Computed values

Formula & System & Method & Remark & Quadrupole coupling C_Q of ⁶⁷Zn [MHz] \\
\hline
InGaZnO₄ quenched into the amorphous state at 3 K ps⁻¹ & Zn atom (bonded to 4 O at 1.94 to 2.08 Å), defect-free, quenched sample 7 & LAK on r²SCAN geometries & such values missed their lab check; a learned potential made the glass & 23.4 \\
amorphous In-Ga-Zn oxide (In:Ga:Zn = 1:1:4) & Zn atom (bonded to 5 O; to 4 O without the defect; 2.35 Å from the defect) at interstitial H (charge +1; as a hydroxyl; nearest metals Zn at 2.3 Å, Ga at 2.4 Å, Ga at 2.7 Å, Zn at 2.8 Å and Zn at 3.2 Å) & LAK on r²SCAN geometries & such values missed their lab check; a learned potential made the glass; includes a lasting rearrangement of the glass & -9.2 \\
amorphous In-Ga-Zn oxide (In:Ga:Zn = 1:1:2) & Zn atom (bonded to 4 O; to 5 O without the defect; 2.40 Å from the defect) at an O vacancy holding one H (charge +1; as H on metal; the missing O was bonded to 1 In, 1 Ga and 1 Zn; nearest metals Ga at 1.6 Å, In at 2.1 Å, Zn at 2.4 Å, Zn at 3.2 Å and Zn at 3.3 Å) & HSE06 on r²SCAN geometries & such values missed their lab check; a learned potential made the glass & 31.8 \\
In-Ga-Zn oxide (amorphous, 1:3:6 metal atomic ratio) & Zn atom (bonded to 4 O; 3.31 Å from the defect) at interstitial H (charge -1; as H on metal; nearest metals Zn at 1.7 Å, Zn at 1.7 Å, Zn at 2.9 Å, Ga at 3.0 Å and Zn at 3.3 Å) & LAK on r²SCAN geometries & such values missed their lab check; a learned potential made the glass; usually not the lowest form at this charge; includes a lasting rearrangement of the glass & 27.8 \\